DFT results

An ordered monolayer of the thiol C11H24OS (R-SH → RS* + H*, R = 11-hydroxyundecyl, H* on a surface anion) on bare AlN(10-10) surface was studied in rev-vdW-DF2 (remark: not checked against measurements; a small difference, which magnifies errors), where its ΔE_rxn per additional molecule for a coverage change from 2.59 to 3.24 nm⁻² (exothermic if negative) equals -3.8 eV and its ΔE_rxn per additional molecule for a coverage change from 3.24 to 4.32 nm⁻² (exothermic if negative) equals -4.0 eV.
Within BEEF-vdW on rev-vdW-DF2 geometries, an ordered monolayer of the carboxylic acid C9H18O2 (R-COOH → RCOO* + H*, R = octyl, H* on a surface anion) on bare β-Ga2O3(010) (remark: not checked against measurements; the uncoated surface has a lower, rebuilt form; a small difference, which magnifies errors) is found to have a ΔE_rxn per additional molecule for a coverage change from 1.46 to 2.91 nm⁻² (exothermic if negative) of -2.0 eV and a ΔE_rxn per additional molecule for a coverage change from 2.91 to 4.37 nm⁻² (exothermic if negative) of -2.2 eV.
Within BEEF-vdW on rev-vdW-DF2 geometries, an ordered monolayer of the phosphonic acid C7H9O3P (R-PO(OH)2 → RPO3H* + H*, R = benzyl, H* on a surface anion) on bare α-Al2O3(0001) slab (remark: not checked against measurements; a small difference, which magnifies errors; at one density or more, protons moved, so the layer isn't quite the equation's product; at one density or more, includes a rearrangement of the surface) is found to have a ΔE_rxn per additional molecule for a coverage change from 2.56 to 3.41 nm⁻² (exothermic if negative) of -1.3 eV.
An ordered monolayer of the carboxylic acid C7HF5O2 (R-COOH → RCOO* + ½ H2, R = pentafluorophenyl) on bare TiN(100) surface was studied in optB88-vdW on rev-vdW-DF2 geometries (remark: not checked against measurements; a small difference, which magnifies errors), where its ΔE_rxn per additional molecule for a coverage change from 2.80 to 3.20 nm⁻² (exothermic if negative) equals -3.5 eV and its ΔE_rxn per additional molecule for a coverage change from 3.20 to 3.74 nm⁻² (exothermic if negative) equals -3.6 eV.
Within r2SCAN+rVV10 on rev-vdW-DF2 geometries, an ordered monolayer of the thiol C11H24S (R-SH → RS* + ½ H2, R = undecyl) on bare (111)-oriented aluminum surface (remark: not checked against measurements; a thicker slab binds a little more weakly; a small difference, which magnifies errors) is found to have a ΔE_rxn per additional molecule for a coverage change from 3.63 to 4.15 nm⁻² (exothermic if negative) of -1.5 eV and a ΔE_rxn per additional molecule for a coverage change from 4.15 to 4.84 nm⁻² (exothermic if negative) of -1.4 eV.
An ordered monolayer of the thiol C6HF5S (R-SH → RS* + ½ H2, R = pentafluorophenyl) on bare (110)-oriented molybdenum surface was studied in r2SCAN+rVV10 on rev-vdW-DF2 geometries (remark: not checked against measurements; a small difference, which magnifies errors; at one density or more, a packing with broken molecules is lower, so the layer may not last), where its ΔE_rxn per additional molecule for a coverage change from 2.86 to 3.58 nm⁻² (exothermic if negative) equals -3.4 eV.
An ordered monolayer of the alcohol C8H18O (R-OH → RO* + ½ H2, R = octyl) on bare (100)-oriented copper surface was studied in rev-vdW-DF2 (remark: not checked against measurements; a small difference, which magnifies errors), where its ΔE_rxn per additional molecule for a coverage change from 3.94 to 4.51 nm⁻² (exothermic if negative) equals -1.2 eV and its ΔE_rxn per additional molecule for a coverage change from 4.51 to 5.26 nm⁻² (exothermic if negative) equals -1.0 eV.
Within r2SCAN+rVV10 on rev-vdW-DF2 geometries, an ordered monolayer of the amine C18H39N (R-NH2 → RNH2*, R = octadecyl) on bare (111)-oriented rhodium surface (remark: not checked against measurements; a small difference, which magnifies errors) is found to have a ΔE_rxn per additional molecule for a coverage change from 4.02 to 4.60 nm⁻² (exothermic if negative) of -1.4 eV and a ΔE_rxn per additional molecule for a coverage change from 4.60 to 5.36 nm⁻² (exothermic if negative) of -1.3 eV.